DFT results

With r2SCAN+rVV10, we obtain for LaHBr₂ (P6₃/mmc, no. 194) a rms displacement at 298 K (La, c) of 0.134 Å, a rms displacement at 298 K (La, perpendicular to c) of 0.082 Å, a rms displacement at 298 K (H, c) of 0.194 Å, a rms displacement at 298 K (H, perpendicular to c) of 0.144 Å, a rms displacement at 298 K (Br, c) of 0.123 Å and a rms displacement at 298 K (Br, perpendicular to c) of 0.122 Å.
With r²SCAN, we obtain for Ti2Ag (I4/mmm) a rms displacement along one axis at 0 K (Ti) of 0.043 Å and a rms displacement along one axis at 0 K (Ag) of 0.040 Å.